Calculations on a C atom (in C10H31N5Ta; bonded to 3 H and N; one of 10 alike) of reacted Ta(NMe2)5 (turned into C10H31N5Ta (with H from the slab, on O)) on non-crystalline SiO2 carrying 4.1 OH per nm² of surface (surface concentration Γ = 0.69 nm⁻²) with r²SCAN+rVV10 (remark: one small patch, and a learned potential made the glass; the surface is metastable, as it has a lower form; other products may be lower) yield a shortest C-H bond distance of 1.09 angstrom, a largest bond length d(C–H) of 1.10 angstrom, a C-N bond distance of 1.45 angstrom and a height above the topmost non-hydrogen atom of the adsorbate-free surface of 3.3 angstrom.
With r²SCAN+rVV10, we obtain for a C atom (in C6H18HfN3; bonded to 3 H and N; C-N 1.45 Å; one of 5 alike) of the adsorbed product of the step O-H* + Hf(NMe2)4 → O-Hf(NMe2)3* + HNMe2 on non-crystalline InGaZnO4 carrying 6.9 OH per nm² of surface (surface concentration Γ = 0.86 nm⁻²) (remark: one small patch, and a learned potential made the glass; the surface is metastable, as it has a lower form; the product may have lower forms) a shortest C-H bond distance of 1.09 angstrom, a largest bond length d(C–H) of 1.11 angstrom and a height above the topmost non-hydrogen atom of the adsorbate-free surface of 0.0 angstrom.
With r²SCAN+rVV10, we obtain for a C atom (in C6H18HfN3; bonded to 3 H and N; one of 6 alike) of the adsorbed product of the step Hf(NMe2)4 → Hf(NMe2)3* + NMe2* on clean (-111) face of ZrO2 in the monoclinic phase (surface concentration Γ = 0.75 nm⁻²) (remark: the product may have lower forms) a shortest C-H bond distance of 1.09 angstrom, a largest bond length d(C–H) of 1.10 angstrom, a C-N bond distance of 1.45 angstrom and a height above the topmost non-hydrogen atom of the adsorbate-free surface of 4.1 angstrom.
With r²SCAN+rVV10, we obtain for a C atom (bonded to 3 H and N; one of 6 alike) of intact adsorbed ZrCp(NMe2)3 on bare (0001)-oriented ruthenium surface (surface concentration Γ = 0.99 nm⁻²) a shortest C-H bond distance of 1.09 angstrom, a largest bond length d(C–H) of 1.12 angstrom, a C-N bond distance of 1.46 angstrom and a height above the topmost non-hydrogen atom of the adsorbate-free surface of 2.7 angstrom.
Calculations on a C atom (bonded to 2 H and 2 C; C-C 1.52 Å) of intact adsorbed BuSH on Mo(110), with half a layer of O in threefold hollows (2×1) (coverage 0.89 per nm²) with r²SCAN+rVV10 (remark: at best metastable, as a reacted form is lower) yield a shortest C-H bond distance of 1.09 angstrom, a largest bond length d(C–H) of 1.10 angstrom and a height above the topmost non-hydrogen atom of the adsorbate-free surface of 2.8 angstrom.
Calculations on a C atom (bonded to 3 H and C, and to Ru of the surface) of intact adsorbed acetylacetone (enol) on pristine RuAl (110) facet (surface concentration Γ = 1.00 nm⁻²) with r²SCAN+rVV10 yield a shortest C-H bond distance of 1.09 angstrom, a largest bond length d(C–H) of 1.20 angstrom, an internuclear distance of the carbon-carbon bond of 1.48 angstrom, a length of the C-Ru bond to the substrate of 2.38 angstrom and a height above the topmost non-hydrogen atom of the adsorbate-free surface of 2.6 angstrom.
Calculations on a C atom (in C6H17HfN2O; bonded to 2 H, N and C; one of 2 alike) of the adsorbed product of the step O-Hf(NEtMe)3* + H2O → O-Hf(NEtMe)2(OH)* + HNEtMe (earlier: Hf(NEtMe)4 binds at O-H and loses NEtMe as HNEtMe) on HfO2(001) (monoclinic, hydroxylated, bridging OH at 7.6 nm⁻²) (surface concentration Γ = 0.95 nm⁻²) with r²SCAN+rVV10 (remark: the product may have lower forms) yield a shortest C-H bond distance of 1.09 angstrom, a largest bond length d(C–H) of 1.10 angstrom, a C-N bond distance of 1.45 angstrom, an internuclear distance of the carbon-carbon bond of 1.53 angstrom and a height above the topmost non-hydrogen atom of the adsorbate-free surface of 2.8 angstrom.
With r²SCAN+rVV10, we obtain for a C atom (bonded to 3 H and C) of intact adsorbed acetic acid on bare alpha-Al2O3 (0001) (surface concentration Γ = 0.73 nm⁻²) (remark: at best metastable, as a reacted form is lower) a shortest C-H bond distance of 1.09 angstrom, a largest bond length d(C–H) of 1.10 angstrom, an internuclear distance of the carbon-carbon bond of 1.47 angstrom and a height above the topmost non-hydrogen atom of the adsorbate-free surface of 2.6 angstrom.